Simulation summary

1. BaPbWO6 (space group P312, #149): r2SCAN (remark: doubtful) hole effective mass mh* harmonically averaged over directions 4.936 mₑ
2. TiMoSi2C4 (space group P3m1, #156), at 8 GPa: r2SCAN D(E) averaged from about 0.2 eV below to about 0.2 eV above EF 0.218 states/eV per atom